Calculated properties

niobium, (001)-oriented slab, t ≈ 12 Å, outermost Nb atoms replaced with Mo by r²SCAN+rVV10 (remark: doubtful) → net magnetic moment μ 0.23 μB per atom
VOClBr in Imm2, sheet, 3 layers by PBE+D3(BJ) → net magnetic moment μ 0.25 μB per atom
trigonal Mn$_3$CrTe$_4$ in P$\bar{3}$m1 by DFT-PBE (remark: not the ground state) → net magnetic moment μ 1.83 μB per atom
trigonal NiCo$_2$Al$_6$ in P$\bar{3}$1m by DFT-PBEsol → net magnetic moment μ 0.13 μB per atom
MgMnGe in P4/nmm, (001) surface, 19.3 Å film by DFT-r2SCAN → net magnetic moment μ 0.86 μB per atom
tetragonal Ni$_2$PdFe in I4/mmm, (100) surface plane, film thickness 7.3 Å by DFT-PBEsol → net magnetic moment μ 1.18 μB per atom
orthorhombic Fe$_2$Sr$_3$O$_5$ in Immm by DFT-HSE06 → net magnetic moment μ 0.80 μB per atom
rhombohedral VAl$_3$O$_6$ in R$\bar{3}$ by AM05 → net magnetic moment μ 0.20 μB per atom
CoFe, (110) film, about 10 Å thick by DFT-PBEsol → net magnetic moment μ 2.24 μB per atom
nickel by DFT-PBEsol → net magnetic moment μ 0.66 μB per atom; vs observed: saturation moment per atom 0.6 μB (fcc)
orthorhombic MnNa$_2$Cl$_4$ in Pbam, (010) surface plane, film thickness 17.6 Å by BLYP → net magnetic moment μ 0.71 μB per atom
bcc Fe in Im-3m by DFT-PBEsol → net magnetic moment μ 2.08 μB per atom; vs observed: saturation moment per atom 2.18 μB (derived from measured magnetisation and density)
Co2CuAg in Pmm2 by WC → net magnetic moment μ 0.81 μB per atom
monoclinic NiCoFe in C2/m, (100) surface plane, film thickness 5.9 Å by DFT (LDA) (remark: doubtful) → net magnetic moment μ 1.26 μB per atom
orthorhombic tricobalt boride in Pnma, (001) surface plane, film thickness 8.7 Å by DFT-PBEsol → net magnetic moment μ 0.88 μB per atom
TaVTe4Se4 in P2 by DFT-PBEsol → net magnetic moment μ 0.04 μB per atom